Computed values

Calculations on an O atom (in a molecule with no bond to the surface; bonded to H and C; accepting 2 H bonds from O, donating an H bond to O) of intact adsorbed BuOH on hydroxylated (0001) surface of α-Al2O3 with a bridging OH density of 15.3 nm⁻² (coverage 0.73 per nm²) with HSE06 ΔSCF on r2SCAN+rVV10 geometries (remark: not checked against measurements) yield a core-level O 1s binding-energy shift (relative to O bonded to H and C in gaseous BuOH) of -1.95 eV.

Calculations on one H2 molecule on free-standing monolayer h-BN with a 16-atom hole (four rings, fused as in pyrene) whose 10 rim atoms each carry one H (the relaxed defect's two sides differ, and one is called the upper) with r2SCAN+rVV10 (remark: r2SCAN+rVV10 missed its lab check on the few such cases measured) yield a ΔE_ads for physisorption on the top side, negative when bound of -0.059 eV.

With RPBE ΔSCF on r2SCAN+rVV10 geometries, we obtain for a C atom (bonded to H and 2 C; one of 5 alike) of intact adsorbed benzaldehyde on Mo(110)-(2×1)-O (θ = 1/2, 3-fold hollow sites) (coverage 0.89 per nm²) (remark: not checked against measurements) a core-level C 1s binding-energy shift (relative to C bonded to H and 2 C in gaseous benzaldehyde, a mean over 5 such atoms, after adding the adsorbate-free surface's work function) of -1.82 eV.

Calculations on the Sn–S complex (Sn_Ge–S_Ge) in Ge (at the measured lattice, charge +2, atom: S with 3 Ge at 2.49 to 2.50 Å and 1 Sn at 2.65 Å, part of the defect) with DFT-r2SCAN yield a ground-state Bader charge of S of -0.80 e.

Calculations on the polar Pca2₁ phase of Hf0.5Zr0.5O2 with 3.12 cat.% Ca and 3.12 cat.% W (stress-free, one quasi-random Hf15Zr15CaWO64 cell, uniform polarization reversal through the tetragonal structure) with DFT-PBEsol (remark: the same calculation in r2SCAN+rVV10 missed its lab check; real films switch at far lower fields) yield an ideal coercive field from the steepest point of the switching energy profile, forward of 11.1 MV/cm and an intrinsic Ec from the steepest slope of the path (backward) of 10.8 MV/cm.

With TASK on r2SCAN geometries, we obtain for Si3Ge (P-4m2) with Te on 1.04% of the Si sites (3.8×10²⁰ cm⁻³) (ordered alloy, periodic array of neutral dopants, site beside 2 Si and 2 Ge, at the undoped r2SCAN lattice, site symmetry mm2, no spin-orbit coupling) (remark: not checked against measurements; another form is close in energy, and other methods may prefer it) an energy of the conduction valley at 0.33 of the way from Γ to Z relative to the band edge in the undoped host of 0.254 eV and a change in the conduction valley energy at 0.33 of the Γ→Z path relative to the band edge due to doping of -0.054 eV.

Calculations on a Mn interstitial defect in monoclinic As2Se3 with DD-RSH-CAM (remark: a lower state may be missing; a charge may not be stable; a further charge may be stable; this method missed its lab check) yield a minimum stable charge state of -3 e.

Calculations on an O atom (bonded to 3 Zn; to 1 In and 3 Zn without the defect; 2.92 Å from the defect) at an O vacancy with one H 3.5 Å away (charge -1; as H on metal; the missing O was bonded to 1 In and 3 Zn; the metals nearest to the vacant site are In at 1.6 Å, In at 1.8 Å, Zn at 2.0 Å, Zn at 3.6 Å and In at 3.9 Å) in InGaZnO4 quenched into the amorphous state at 270 K ps⁻¹ with DFT-r2SCAN (remark: not checked against measurements; a learned potential made the glass; metals trap two of the electrons, and in HSE06 such forms are almost never as stable as charge +1; includes a lasting rearrangement of the glass; without the cell's charged background, about 0.2 eV higher per unit of positive charge; with the core hole its sign may differ) yield an initial-state ΔBE(O 1s) vs. the O mean in the defect-free film of -0.59 eV and an initial-state O 1s core-level binding energy shift relative to the same atom in the defect-free structure of -0.82 eV.

Calculations on the third TS in the oxidation of the Si-Sn linkage of SiF3-SnH3 (cluster model of SiGeSn) by H2O2 in water (3 further explicit waters, etchant at 1 mol/L, multistep oxidation; at this point: Sn-O forms, Si-Sn breaks, O-O breaks and H transfer) with ωB97M-V/SMD//B3LYP-D4 yield a Wiberg bond order (WBO) of the silicon–tin bond to the leaving group of 0.68, a charge of the central Si in Knizia's intrinsic atomic orbital scheme of 1.68 e and an IAO atomic charge on the departing Sn atom of 0.34 e.

Calculations on B substituting for Si at the coincidence interface of C54 TiSi2(001) with N-terminated TiN(111) (substituting for Si 3.7 Å from the interface plane, one solute atom per 1.38 nm², matched at 7:19 surface cells, rotated by 4.2°, TiN strained by -3.1% and -3.6%, with a the shortest axis and c the longest) with DFT-r2SCAN (remark: not checked against measurements; an idealized interface, with no sites tried inside the TiN; the solute relaxes over 1 Å off that site) yield an energy of the segregated solute minus that of the solute on a substitutional site in bulk TiSi2 of -1.81 eV.

With DFT-r2SCAN, we obtain for cleavage along the (0001) plane of AlN in #186 (wurtzite structure, cut between atomic planes 1.90 Å apart, with Al outermost on one side and N on the other) a surface broken bond density Db of 12.0 per nm² and a longitudinal elastic constant normal to the plane of 386 GPa.

Calculations on the N–Mn complex (N_i–Mn_Ga) in GaN (in its lowest form at each charge) with DD-r2SCAN (remark: not checked against measurements) yield an algebraically smallest eigenvalue of Pij, the elastic dipole tensor, in the -1 charge state with EF at the valence-band edge (positive if the crystal expands) of 13.2 eV, a P2 (principal elastic dipole components ordered P1 ≤ P2 ≤ P3, positive = expansive), q = -1, EF = E_VBM of 14.9 eV and a most positive principal value of the elastic dipole tensor for charge state -1, Fermi level pinned at the VBM (positive for an expansive defect) of 17.1 eV.